First-principles data

Compound  System  Method  Remark  Result
Ru_n (n = 6) on an α-cristobalite SiO₂(101) slab carrying 4.9 surface NH₂ groups/nm²  lowest total energy among the structures sampled, no cluster-surface reaction  PBEsol  the same calculation in r2SCAN+rVV10 missed its lab check; may include a change of the surface itself; the surface is metastable, as it has a lower form  energy per atom relative to the bulk metal 3.01 eV; binding energy per atom against free atoms (positive if bound) 4.76 eV; energy to split into adsorbed clusters of 4 and 2 atoms 4.87 eV
gas-phase dissociative ionization e⁻ + ZnH(NEtMe) → ZnH⁺ + NEtMe + 2 e⁻  -  CCSD(T)//ωB97X-D3(BJ)  not checked against measurements  thermochemical threshold energy at 0 K 11.08 eV
amorphous In-Ga-Zn-O (In:Ga:Zn = 1:3:6)  O atom (bonded to 3 Zn at 1.86 to 1.92 Å) (the lower in coupling of 2 such), pristine, quenched model 1  HSE06 on r²SCAN geometries  such values missed their lab check; a learned potential made the glass  quadrupole coupling C_Q of ¹⁷O 3.69 MHz
elementary step IrF₅* + AlH₃F* → IrHF₅* + AlH₂F* on Al/Ir-terminated IrAl(110)  -  r²SCAN+rVV10//rev-vdW-DF2  this method puts whole depositions too far uphill; a bond is so stretched that an adsorbate may be little more than its pieces  reaction energy (each species adsorbed separately) 0.45 eV
post-reactive complex for CH₃CH₂SH + Si(O)(OSiH₃)₃ → CH₃CHSH + Si(OH)(OSiH₃)₃ (gas phase)  doublet; second reactant: a molecular model of a non-bridging oxygen, which is an Si-O radical; surface modeled: silica  ωB97M-V//ωB97X-D3(BJ)  not checked against measurements  enthalpy at 298 K relative to the separated reactants -142.6 kJ/mol
a-In₂O₃  O atom (bonded to 3 In; 2.83 Å from the defect) at an O vacancy (charge +2; the missing O was bonded to 3 In; nearest metals In at 2.4 Å, In at 2.6 Å, In at 2.8 Å, In at 3.8 Å and In at 3.9 Å)  r2SCAN  such values missed their lab check; a learned potential made the glass  quadrupole coupling C_Q of ¹⁷O 5.45 MHz; field-gradient asymmetry η 0.18
bare Cu(100)  HfCl4 adsorbed, 1.01 nm² cell  rev-vdW-DF2//r²SCAN+rVV10  this method missed its lab check on desorption  molecular adsorption energy (negative if bound) -1.09 eV
the bcc W(110) / 3.5 N atoms per nm² / bcc W(110) junction  listed from the bottom up, close-packed rows parallel  LAK + Landauer transport  the same calculation in r2SCAN missed its lab check on sharp joins of pure metals; an idealized interface  specific resistance 0.780 fΩ m²; mean electron reflection probability 35.2 %; Landauer conductance per area 0.4513 ×10¹⁵ S/m²
lone K atom on free-standing graphene with a 4-vacancy cluster comprising one C site and its three adjacent sites  -  RPBE on r²SCAN+rVV10 geometries  not checked against measurements  barrier to pass through the sheet from where it lands 3.73 eV
SiH₃OH on Mo(110)  -  optB88-vdW//rev-vdW-DF2  the same calculation in rev-vdW-DF2 missed its lab check; some starts fell apart, so it may be short-lived  adsorption energy (negative if bound) -2.40 eV; formation energy (against H2O(g), SiH4(g) and H2(g)) -3.08 eV
amorphous fluorinated silicon oxide (SiOF) with 7 at.% fluorine (simulation cell Si₃₆F₈O₆₈)  reaction Si-F + H2 → Si-H + HF of one molecule with one Si-F bond, at one 1.59 Å bond picked as typical, with the attacked Si bonded to 1 F and 3 O, and the leaving F to 1 Si, with the molecule beside it, before it reacts  r²SCAN+rVV10  the glass is a bond-switching model  Bader charge of the attacked Si 3.28 e; Bader charge of the leaving F -0.85 e; Bader charge of the molecule's attacking H -0.01 e; Bader charge of the transferred H 0.01 e
monoclinic HfO2(001) on amorphous SiO2  Hf atom (bonded to 6 O at 2.02 to 2.32 Å and 1 Hf at 3.73 Å; 2.1 Å from the defect's centre; 1.4 Å into the monoclinic HfO2 from the interface) at an O vacancy (charge 0; 1.8 Å into the monoclinic HfO2 from the interface) in a stack  HSE06 ΔSCF  atoms' shifts narrowly missed their lab check; one small model of the interface; the frozen core made Hf's shifts 21% too large in test molecules  core-level Hf 4f binding-energy shift (relative to the mean line inside the monoclinic HfO2 without the defect) -0.38 eV
bare Si(100), with buckled dimers (p(2×2)) versus amorphous Si2N2O with 1.7 NH2, 3.4 OH and 3.4 NH per nm²  initial uptake of BCl3 with no inhibitor, partial pressure of the precursor: 10 Pa  transition-state theory on HSE06-D3(BJ)//r²SCAN+rVV10 (no better than guessing on published processes)  r2SCAN+rVV10 missed its lab check on sticking probabilities; first steps on ideal surfaces, not a film's selectivity; one patch of a glass that a learned potential made; the limits are for a further step that takes 1 s or no time; the slab has a lower form; this approach missed its lab check on selectivity; uptake on bare Si may be too high  lower limit of log10 of the uptake rate on bare Si over that on Si2N2O (600 °C) -2.4; upper limit of log10 of the uptake rate on bare Si over that on Si2N2O (600 °C) 0.1
gas-phase reaction WF5 + NH3 → WF4(NH2) + HF  -  PBE0-D3(BJ)//ωB97M-V  not checked against measurements; the reactants first form a complex; the barrier from the reactants' complex may be much higher  activation enthalpy at 298 K (one step, from separated reactants) -15.5 kJ/mol
CH₃OH on the Co/Si-terminated (110) surface of CoSi₂  -  RPBE//rev-vdW-DF2  the same calculation in rev-vdW-DF2 missed its lab check  adsorption energy (negative if bound) -0.18 eV; formation energy (against CH4(g), H2O(g) and H2(g)) 1.11 eV
He + Ga system (two neutral atoms in free space)  lowest state found, E(AB) − E(A) − E(B)  scalar-relativistic CCSD(T)  not checked against measurements  interaction energy (0.07 Å apart) 7600.0 eV; interaction energy (0.1 Å apart) 4460.7 eV; interaction energy (0.125 Å apart) 3119.8 eV; interaction energy (0.15 Å apart) 2281.1 eV; interaction energy (0.2 Å apart) 1312.9 eV; interaction energy (0.25 Å apart) 806.4 eV
low-density a-InGaZnO₄ (ρ = 5.24 g/cm³)  In atom (bonded to 5 O; 3.98 Å from the defect) at an O vacancy (charge +2; the missing O was bonded to 1 Ga and 2 Zn; nearest metals Zn at 1.9 Å, Zn at 2.0 Å, Ga at 2.2 Å, Zn at 3.3 Å and Ga at 3.5 Å)  r2SCAN  such values missed their lab check, which had only other elements; a learned potential made the glass  quadrupole coupling C_Q of ¹¹⁵In -153 MHz; field-gradient asymmetry η 0.73
gas-phase reaction Si(OMe)3(iPr-amd) → Si(OMe)3 + iPr-amd  iPr-amd: N,N'-diisopropylacetamidinato  a collision-limit estimate on CCSD(T)//PBE0-D3(BJ)  not checked against measurements  log10 of an upper bound on the high-pressure rate constant in s⁻¹ (200 °C) -25.4; log10 of an upper bound on the high-pressure rate constant in s⁻¹ (300 °C) -17.2; log10 of an upper bound on the high-pressure rate constant in s⁻¹ (400 °C) -11.4
gaseous SeMe(SiH3)  name: methyl(silyl)selenium  binary-encounter-Bethe (BEB) theory on Hartree-Fock orbitals with an ωB97M-V threshold  not checked against measurements  total electron-impact ionization cross section at 10 eV 0.339 Å²; total electron-impact ionization cross section at 12 eV 0.984 Å²; total electron-impact ionization cross section at 15 eV 2.52 Å²; total electron-impact ionization cross section at 20 eV 5.32 Å²; total electron-impact ionization cross section at 30 eV 9.01 Å²; total electron-impact ionization cross section at 50 eV 11.4 Å²
the gas-phase insertion PtCl2(CO)2 + SiCl2 → Pt(SiCl3)Cl(CO)2  -  ωB97M-V//ωB97X-D3(BJ)  this method missed its lab check on transition metals' reaction enthalpies  reaction enthalpy at 298 K -263.8 kJ/mol; Gibbs energy of reaction at 100 °C and 1 bar -199.2 kJ/mol; Gibbs energy of reaction at 200 °C and 1 bar -180.8 kJ/mol; Gibbs energy of reaction at 300 °C and 1 bar -162.5 kJ/mol; Gibbs energy of reaction at 400 °C and 1 bar -144.3 kJ/mol
amorphous In-Ga-Zn-O (In:Ga:Zn = 2:1:1)  Zn atom (bonded to 4 O at 1.97 to 2.11 Å), pristine, quenched model 3  r2SCAN  such values missed their lab check; a learned potential made the glass  quadrupole coupling C_Q of ⁶⁷Zn 13.2 MHz; field-gradient asymmetry η 0.66
the gas-phase protolysis SiH2I2 + N2H4 → SiH2INHNH2 + HI  -  transition-state theory with Eckart tunneling on PW6B95-D3(BJ)//ωB97X-D3(BJ)  the same calculation in ωB97M-V missed its lab check on rates  log10 of the rate constant in cm³ molecule⁻¹ s⁻¹ (100 °C, high-pressure limit) -16.8; log10 of the rate constant in cm³ molecule⁻¹ s⁻¹ (200 °C, high-pressure limit) -16.3; log10 of the rate constant in cm³ molecule⁻¹ s⁻¹ (300 °C, high-pressure limit) -16.0; log10 of the rate constant in cm³ molecule⁻¹ s⁻¹ (400 °C, high-pressure limit) -15.7
HfF₄(100) surface with one added formula unit of HfF₄  reaction Hf* + 4 F* → HfF4(g) at the added Hf atom (originally bonded to 6 F), periodic surface cell, 1.52 nm² in area  r²SCAN+rVV10  not checked against measurements  desorption energy of the etch product 2.12 eV
gaseous NbEtCl4⁻  doublet, anion of: tetrachloro(ethyl)niobium  ωB97X-D3(BJ)  -  lowest Hirshfeld spin population on one Cl atom 0.00; highest Hirshfeld spin population on one Cl atom 0.06